{"compound": "NiO10P2V2", "space_group": "P21/c", "method": "r2SCAN+U", "largest atomic moment [μB]": 1.70, "magnetisation [T]": 0.00, "lead of parallel spins over the best other order [meV per magnetic atom]": -1}